First-principles data

Calculations on cubic RuSe2 with vdW-DF-cx yield a ΔE_f of -0.45 eV/atom. In the lab, it shows a formation enthalpy of -161.5 kJ/mol (pyrite type, 298 K).

With revTPSS, we obtain for Sc5Si3 (space group P63/mcm, #193) an atomic volume of 19.3 Å³/atom.